When La2MgAu4Al3 (space group P-4m2) is calculated with r2SCAN, the incompressibility is 93 GPa.
When YMgPtAu (space group No. 216) is calculated with r2SCAN, the incompressibility is 104 GPa.
When ErCo(CN)6·4H2O (space group No. 63) is calculated with r2SCAN+rVV10, the incompressibility is 45 GPa.
When W2MoMn3B4 (space group No. 38) is calculated with r2SCAN, the incompressibility is 265 GPa.
We ran r2SCAN+rVV10 on Ba5P4 (space group Pnma) and found that its incompressibility is 37 GPa.
We ran r2SCAN on Fe5Ge (space group No. 164) and found that its incompressibility is 165 GPa.
When LaScCu2Si2 (space group No. 164) is calculated with r2SCAN, the incompressibility is 100 GPa.
When CuAs (space group No. 194) is calculated with r2SCAN, the incompressibility is 114 GPa.
We ran r2SCAN on TaNi4Ga (space group No. 12) and found that its incompressibility is 214 GPa.
We ran r2SCAN on IrPtCuGa (space group No. 216) and found that its incompressibility is 236 GPa.
We ran r2SCAN on Sr3Zn4Si2 (space group No. 12) and found that its incompressibility is 48 GPa.
When ZnAuF6 (space group No. 14) is calculated with r2SCAN, the incompressibility is 32 GPa.